First-principles data

MgYAu2Zn2 in P-3m1, (11-20) surface, 4.4 Å film by HSE06 -> computed band gap 0.00 eV
InGeTe3 in R-3 by HSE06+D3 -> mean electron effective mass 0.11 electron masses
NaP2SbS6 in P21, point defect N_S (site 5 of 6), sublattice concentration 1/24 by HSE06 (remark: doubtful: a missing or small moment may come from starting with too little spin, or none) -> computed widest gap near the Fermi level 2.709 eV, computed gap between filled and empty levels 0.000 eV
TiPdCuIn in F-43m, point defect In_Cu⁰, 32-atom host supercell, chemical potentials taken from the elemental phases by PBEsol -> formation energy 0.69 eV
SrZnBiH in P3m1, (11-20) surface, 6.7 Å film by r2SCAN+D4 -> computed smallest direct gap 1.582 eV
KAuCl2 in C2/m by PBEsol -> formation energy -1.08 eV per atom
NiNb2S4Se2 in C2/m, 2D form, 1 ML by HSE03 -> density of states within about 0.2 eV of the Fermi level 0.149 states/eV per atom
HfTa in Pm-3m by LAK -> volume 20.9 Å³ per atom
Y6SbTe3S2 in C2/m, point defect Y_i⁰, 36-atom host supercell, chemical potentials taken from the elemental phases by PBEsol -> formation energy 3.87 eV
Cd4HgSeTe4 in Cm, (010) surface, 9.1 Å film by LDA -> computed band gap 1.05 eV
Y2ZnO4 in C2/m, point defect Ti_Y (site 2 of 2), sublattice concentration 1/8 by PBEsol -> net spin moment of the cell 1 μB, largest spin moment on one atom 0.064 μB
TaWCr2 in P4/mmm, point defect Hf_Ta, with 12.5% hafnium by MS-PBEl -> density of states within about 0.4 eV of the Fermi level 0.675 states/eV per atom
SrPt2InSb(010) in P21/m, 4.5 Å slab by TM -> computed band gap 0.00 eV
Ti2VCN2 in I4/mmm by SevenNet-0 (machine-learned potential) -> formation energy -1.30 eV per atom
rock-salt BaO in Fm-3m, point defect As_O, sublattice concentration 1/16 by HSE06 -> computed widest gap near the Fermi level 1.903 eV, computed gap between filled and empty levels 0.000 eV, net spin moment of the cell 1 μB, largest spin moment on one atom 0.351 μB [expt.: undoped BaO (rocksalt, Fm-3m): band gap = 4.0 eV]
Mn4ZnN3 in P63/mmc by PBEsol+DMFT -> largest lasting moment of a d shell in the paramagnet 4.245 μB, largest instantaneous moment of a d shell 4.345 μB
HfNbAg(100) in P4/nmm, 5.1 Å slab by HSEsol -> computed band gap 0.00 eV
TiAl6 in C2/m by HSEsol -> computed band gap 0.00 eV
Ta4AlC3 MAX phase, point defect Au_Al, with 25% gold by TM -> density of states within about 0.4 eV of the Fermi level 0.319 states/eV per atom
CaFe2BiO6 in R3, point defect Mn_Fe (site 2 of 2), with 25% manganese by HSE06 -> net spin moment of the cell 17 μB, largest spin moment on one atom 4.037 μB
Zr5Ga2Sb in Fmmm, Sn substituting for Sb, 1 in 4 by optB88-vdW (remark: doubtful: it includes the strain energy of another functional's geometry) -> substitution energy 0.59 eV
Fe5Co3Pd2(101) in P4/mmm, 5.4 Å slab by r²SCAN -> surface energy 2.39 J/m²
half-Heusler HoNiBi(110), 4.5 Å slab by PBEsol+SOC -> density of states within about 0.2 eV of the Fermi level 1.545 states/eV per atom, largest spin moment on one atom 3.409 μB, largest orbital moment on one atom, in size 3.659 μB
Au3Ag4 in C2/m, (100) surface, 12.3 Å film by PET-OMat-S (machine-learned potential) -> surface energy 0.83 J/m²